{"formula": "CoAuIn2", "sg": "Cmmm", "xc": "WC", "density of electronic states g(E) within roughly 0.4 eV on either side of the Fermi level [states/eV per atom]": 0.688, "spin polarization P close to the Fermi level [%]": -39.96}
{"formula": "Zr3Al(0001) slab", "sg": "P6_3/mmc", "case": "5.0 Å film", "xc": "r²SCAN", "vacuum work function [eV]": 4.08}
{"formula": "CdZn3S3Se", "sg": "Cm", "case": "neutral Zn-on-Cd antisite, under +1.6% of biaxial strain in the (001) plane (on the ordered crystal's own axes), 32-atom cell, from the pure elements", "xc": "BLYP+D3", "remark": "doubtful: it includes the strain energy of another functional's geometry", "formation energy E_f [eV]": -0.06}
{"formula": "wurtzite GaSb(10-10) slab", "case": "7.6 Å film", "xc": "revPBE", "remark": "doubtful: it includes the strain energy of another functional's geometry", "specific surface energy [J/m^2]": 0.31}